cubic Mg3MnO4 (space group Pm-3m, #221), neutral vacant Mn site (Va_Mn), 32-atom supercell; PBEsol; average outward relaxation of the first-neighbor shell around the defect 0.196 Å; maximum atomic displacement in the host lattice 0.211 Å
orthorhombic BaSrHf2O6 (space group Cmmm, #65); PBE; calculated band gap 3.63 eV
ZrTiCS (space group R3m); PBE; formation energy from the elements -1.25 eV/atom
tetragonal TiVN2 (space group P4/mmm, #123), (110) facet, 8.3 Å thick; PBEsol; ⟨d_NN⟩ 2.014 Å; distance between the top and bottom atomic planes of the slab 6.470 Å; shortest nearest-neighbor distance 1.939 Å
monoclinic WMoS2Te2 (space group Cm, #8), 2D sheet, layer count 1; PBE+D3(BJ); calculated band gap 1.19 eV
LuLaTe6 (space group Amm2); PBE+D3(BJ); lattice parameter a 4.307 Å; lattice parameter b 4.324 Å; c lattice constant 25.51 Å; density 7.547 g/cc; ⟨d_NN⟩ 3.104 Å; average interlayer spacing 12.75 Å
trigonal Mo2STe3 (space group P3m1, #156), neutral vacant Mo site (Va_Mo) (next to 3 S and 3 Te), 24-atom cell, chemical potentials of the pure elements; MACE-MPA-0 (machine-learned potential) (remark: doubtful: it includes the strain energy of another functional's geometry); defect formation energy 2.68 eV
trigonal Ag2Al3 (space group P-3m1, #164); PBEsol; mean atomic volume 17.5 Å³/atom
rhombohedral TiAlO3 (space group R3c, #161); BLYP; electronic density of states near the Fermi level (within about 0.4 eV) 0.504 states/eV per atom; electron spin polarization in an energy window around E_F 95.46 %; largest on-site spin moment 0.882 Bohr magnetons
tetragonal WGeSi (space group I4mm, #107), Mn substitutional on W (Mn_W), 1-in-9 replacement; PW91; electronic density of states near the Fermi level (within about 0.4 eV) 0.247 states/eV per atom; electron spin polarization in an energy window around E_F 13.15 %; net μ_spin per cell 1.253 Bohr magnetons; largest on-site spin moment 1.470 Bohr magnetons
orthorhombic Si3C2Ge (space group C2221, #20); PET-OMAD-S (machine-learned potential); formation energy from the elements 0.13 eV/atom
trigonal Sn2GePb (space group P3m1, #156), (11-20) facet, 9.2 Å thick; PBEsol; calculated band gap 0.00 eV
trigonal In3AlP4 (space group P3m1, #156), (11-20) facet, 10.2 Å thick; PBEsol; ⟨d_NN⟩ 2.454 Å; distance between the top and bottom atomic planes of the slab 8.745 Å; shortest nearest-neighbor distance 2.307 Å
rhombohedral AlBAsSb (space group R3m, #160); r2SCAN+D3(BJ); electronic density of states near the Fermi level (within about 0.2 eV) 0.161 states/eV per atom; average Fermi velocity 3.910 10⁵ m/s
sanmartinite (zinc tungstate), (001) facet, 10.0 Å thick; PBE; conduction band minimum below the vacuum level 4.52 eV
rhombohedral ZnCdGeSiO6 (space group R3, #146); MACE-MPA-0 (machine-learned potential); modulus of rigidity (Hill average) 46.08 GPa; Hill-averaged Young's modulus 117.0 GPa; C11 303.4 GPa; C12 119.9 GPa; C13 16.27 GPa; C33 71.64 GPa
RbF (space group Fm-3m), (001) surface, 16.4 Å film; SevenNet-0 (machine-learned potential); surface formation energy 0.15 J m-2
m-hafnium oxide, (010) facet, 7.8 Å thick; SevenNet-0 (machine-learned potential); surface formation energy 2.31 J m-2
orthorhombic CdHgZnTe3 (space group Imm2, #44), (010) facet, 9.2 Å thick; PBE; calculated E_g (direct) 1.067 eV
monoclinic NaSb (space group P21/c, #14), (001) facet, 16.7 Å thick; PBEsol; conduction band minimum below the vacuum level 2.56 eV
TaMoN (space group P4/nmm), (100) surface, 6.2 Å film; PBEsol; E_vac − E_F 3.95 eV
trigonal NbSi3C4 (space group P3m1, #156); optB88-vdW; electronic density of states near the Fermi level (within about 0.4 eV) 0.254 states/eV per atom
GeSi5N8 (space group I-4), neutral Si vacancy (site 1 of 2), 28-atom cell; PBE; net μ_spin per cell 4 Bohr magnetons
PbFCl-type BaFCl, (100) facet, 6.5 Å thick; PBEsol; valence band maximum below the vacuum level 5.84 eV
PdNi (space group C2/m), (100) surface, 17.4 Å film; EAM (force field); surface formation energy 1.55 J m-2
cubic Na4Cl3F (space group Pm-3m, #221); r2SCANh; calculated band gap 6.60 eV
monoclinic Y4Sc2In2SN7 (space group Cm, #8), pair in the close arrangement; r²SCAN; shortest S–S distance 3.242 Å
BP, (110) film, about 8 Å thick, with As for the outermost P; HSE06@PBE; calculated band gap 1.20 eV
rhombohedral ZrTaC2 (space group R-3m, #166), (11-20) facet, 4.8 Å thick; PBEsol; electronic density of states near the Fermi level (within about 0.2 eV) 0.485 states/eV per atom
wurtzite aluminum nitride, (11-20) facet, 6.3 Å thick; PBE; valence band maximum below the vacuum level 5.83 eV [measured: AlN (P63mc): ionisation energy 9.5 eV (air-exposed epitaxial film, unchanged after sputter and anneal, synchrotron ARUPS)]
Al6PAs3Sb2 (space group Pmm2), neutral Al vacancy (site 1 of 6), 24-atom cell; PBEsol (remark: doubtful); net μ_spin per cell 0.236 Bohr magnetons; largest on-site spin moment 0.044 Bohr magnetons
cubic GeC7 (space group P-43m, #215), Si substitutional on Ge (Si_Ge), 1-in-8 replacement; LDA; lattice parameter a 3.814 Å; mean dopant-site bond length (CN = 4) 1.753 Å; per-atom volume change ΔV/V_0 -0.453 %